compound; symmetry; system; method; remark; result; experiment
CaCu5-type Pt5Sr; -; -; HSEsol; -; density of states within about 0.2 eV of the Fermi energy 0.442 states/eV per atom; -
Al2AuBaPt; I4mm, tetragonal; -; MACE-MPA-0 (machine-learned potential); -; lowest ω_opt(Γ) (< 0 if imaginary) 69.73 cm-1; -
CSiSn; P-3m1, trigonal; -; HSE12s; -; "elastic modulus C44 55.56 GPa; ν (Hill average) 0.218; longitudinal sound velocity v_l (polycrystalline) 6.543 km/s; v_t (polycrystal) 3.929 km/s; Θ_D (elastic) 497.9 K"; -
CrMo2Ti; P4/mmm, tetragonal; -; HSE; -; compression modulus 227 GPa; -
3C-silicon carbide; -; +4.5% biaxial strain in the (111) plane, other dimensions held; GAM; -; calculated direct band gap 4.775 eV; unstrained SiC (cubic, F-43m): smallest direct gap 6.0 eV (300 K)
Br4I2Li2Te; I4/m, tetragonal; -; MACE-MPA-0 (machine-learned potential); without LO-TO splitting; top zone-centre optical mode 247 cm-1; -
Ba2Bi2O2S2Te; C2/m, monoclinic; -; HSE12s; doubtful: the cell and its end members may not have kept one structure; energy relative to the composition-weighted average of Ba2Bi2O2S3 and Ba2Bi2O2Te3 in their C2/m forms 26.17 meV per atom; -
Cs3Rb2CuSb2; R-3m; +3% shear strain between [0001] and [11-20]; HSE; -; calculated VBM–CBM gap 1.6 eV; -
HgMgTe2; P-4m2, tetragonal; -; r²SCAN; -; "frequency of the highest optical mode at Γ in the computed cell 253.2 cm-1; energy relative to the composition-weighted average of HgTe and MgTe in their F-43m forms 13.22 meV per atom"; -
S5Se3Sn3V; Pm, monoclinic; -; BEEF-vdW; doubtful: it relaxed to a cell whose proportions differ from the given one's by over 8%; "density of states within about 0.4 eV of the Fermi energy 0.272 states/eV per atom; spin polarization near the Fermi level 57.12 %; maximum local spin moment 1.069 μ_B"; -
CeFeGe3; I4mm; at 7.5 GPa; GGA-PBEsol; doubtful: the average over energy may be far from the value at the Fermi level itself, and can even change the other way; density of states within about 0.2 eV of the Fermi energy 0.917 states/eV per atom; -
Sn2CGe; P63mc; -2.4% biaxial strain in the (10-10) plane; GGA-PBEsol; -; cell volume per atom 21 A^3/atom; -
Ge2PbSi7; R3m, rhombohedral; -; PET-OMat-S (machine-learned potential); -; "modulus of rigidity (Hill average) 41.71 GPa; E_Hill 103.8 GPa; elastic modulus C11 128.1 GPa; elastic modulus C12 36.09 GPa; elastic modulus C13 36.29 GPa; elastic modulus C33 134.6 GPa"; -
Ta7NbPt4; I4mm; -; PET-OMat-S (machine-learned potential); -; ΔE_f -0.4 eV per atom; -
Ge4VW; C2/m, monoclinic; -; r²SCAN+SOC; -; cell volume per atom 15 A^3/atom; -
AlPtTa; F-43m, cubic; -; GGA-PBEsol; -; ΔE_f -0.7 eV per atom; -
Pb2Se3TeZn2; Cm, monoclinic; -; r²SCAN; -; ΔE_f -0.6 eV per atom; -
Cd2GeSiN4; I-4; on the lattice of Zn2GeSiN4; GAM; without LO-TO splitting; top zone-centre optical mode 944 cm-1; -
BaPtH4; Immm; -; GGA-PBEsol; -; compression modulus 38 GPa; -
AsCaMgN3; P2_1, monoclinic; -; GGA-PBEsol; -; "longitudinal sound velocity v_l (polycrystalline) 7.279 km/s; v_t (polycrystal) 3.920 km/s; Θ_D (elastic) 549.0 K"; -
AlNiPtTi; F-43m, cubic; -; PET-OMat-S (machine-learned potential); -; cell volume per atom 14 A^3/atom; -
GeNaSb; P6_3mc, hexagonal; +1% biaxial strain in the (0001) plane; GGA-PBEsol; without LO-TO splitting; top zone-centre optical mode 214 cm-1; -
Si3Sn; Cm, monoclinic; -; GGA-PBEsol; without LO-TO splitting; top zone-centre optical mode 484 cm-1; -
At3CaNa; P6_3/mmc, hexagonal; at 3 GPa; r²SCAN; -; "lowest ω_opt(Γ) (< 0 if imaginary) -70.73 cm-1; direction-averaged optical dielectric constant 4.190; directionally averaged long-wavelength refractive index 2.047; signed birefringence (n_ε − n_ω) -0.060"; -